Computed values

The reaction HfCp(NMe2)3 → C11H22HfN3* + H* (by C-H scission; HfCp(NMe2)3 = (cyclopentadienyl)tris(dimethylamido)hafnium) at a full inhibitor layer of butyltrihydroxysilane (bound by Si(nBu)(OH)3 → SiC4H11O3* + ½ H2; 5.1 per nm²), less one molecule per cell, on clean (0001) facet of Ru (simulation cell cross-section 1.57 nm²) was studied in r²SCAN+rVV10 (remark: an unconfirmed saddle; the reference layer relaxed to a lower form), where its q<sub>Bader</sub> of the reacting Ru atom at the transition state equals 0.01 e, its q<sub>Bader</sub> of the reacting C atom at the transition state equals 0.54 e and its q<sub>Bader</sub> of the reacting H atom at the transition state equals -0.22 e.